Simulation summary

Formula	Case	Functional	Remark	net Ir loading per cycle at T = 200 °C [atoms/nm²]
thermal ALD of Ir on Ir(111) from IrH(PF3)4, then O3	doses: 10 Pa for 2 s then 100 Pa for 10 s, with 5 s purges	a mean-field microkinetic model on rev-vdW-DF2 (worse than guessing on published processes)	this model missed its lab check; saturation is unsure, as dense layers rebuild the surface; self-limited growth; not yet steady	3.0